2H-AlP, under biaxial strain of +2% in the (0001) plane by PBEsol -> energy relative to the unstrained structure 9.336 meV/atom, average in-plane normal stress (+ tensile, − compressive) 3.571 GPa
monoclinic PtSnZrS4Se2 in Cm by SCAN (remark: doubtful: it includes the strain energy of another functional's geometry) -> ΔEf -0.85 eV atom⁻¹
hexagonal Al3NbTi2 in P-6m2 by r²SCAN -> basal-plane resistivity due to electron-phonon scattering at 300 K 35.38 micro-ohm cm, e-ph resistivity at 300 K (I ∥ c) 147.0 micro-ohm cm, total EPC strength λ 0.854, average distance an electron travels between collisions at 300 K 2.432 nm
orthorhombic BiCaO2Cl in Cmcm by LDA -> average electron effective mass 0.69 m₀